First-principles data

| Formula | Symmetry | Case | Functional | Remark | Result | experimental value |
|---|---|---|---|---|---|---|
| α-CdSO4 | - | at 2 GPa | hybrid DFT (HSE06) | - | computed minimum direct band gap 5.697 eV | - |
| ScCo2Sn | Fm-3m | - | HISS | - | net magnetization 0.81 μB/atom | saturation moment per atom 0.255 μB (at 4.2 or 5 K) |
| Hf2ZnGa intermetallic | P4/mmm | - | hybrid DFT (HSE06) | - | computed energy band gap 0.00 eV | - |
| lutetium zinc indium oxide (LuZn3InO6) | R3m | - | r²SCAN-L | doubtful: it includes the strain energy of another functional's geometry | formation energy from the elements -1.99 eV/atom | - |